Computed values

[r²SCAN+rVV10 on rescaled rev-vdW-DF2 geometries] Cu in place of one Si atom in the top plane of the Ni/Si-terminated NiSi(111) surface, axes b < a < c (remark: the same calculation in rev-vdW-DF2 missed its lab check on pure metals): substitution energy (Cu taken from solid Cu, Si returned to solid Si) = 0.96 eV, segregation energy (from the like site 4.9 Å deep, negative if this site is favored) = -0.32 eV
[rev-vdW-DF2] one sulfur atom incorporated in MnP-type RhSi at the rhodium lattice site 3.3 Å below the (011) surface terminated by silicon, indexed with b < a < c (remark: this method missed its lab check on pure metals): substitution energy (S taken from gaseous H2S minus H2, Rh returned to solid Rh) = 2.58 eV
[BEEF-vdW on rescaled rev-vdW-DF2 geometries] Si-terminated TaSi₂(10-12) surface with one Si atom at 1.9 Å depth replaced by Ag (remark: the same calculation in rev-vdW-DF2 missed its lab check on pure metals): substitution energy (Ag taken from solid Ag, Si returned to solid Si) = 2.69 eV, segregation energy (from the like site 4.2 Å deep, negative if this site is favored) = 0.14 eV
[rev-vdW-DF2] one titanium atom incorporated on the cobalt sublattice of CoSi at 4.3 Å below the Co/Si-terminated (100) face (remark: this method missed its lab check on pure metals; the clean slab may be magnetic): substitution energy (Ti taken from solid Ti, Co returned to ferromagnetic solid Co) = 1.40 eV